Computed values

## cubic double perovskite Sr2GaSbO6, element: O, temperature: 1200, vacancies: 2
PET-MAD, by classical dynamics results
activation energy for O diffusion with 2% O vacancies from MD with a universal potential: 0.62 eV